Calculated properties

r2SCAN+rVV10 run on RbNa2SbCl6 in R3, #146 finished: electron density-of-states effective mass = 1.6 m_e, effective density of states in the conduction band at 300 K = 5.2e+19 per cm³, ΔE to next CB = 0.23 eV, m_h = 19 m_e, hole density-of-states effective mass = 21 m_e, 300 K effective density of valence-band states N_V = 2.4e+21 per cm³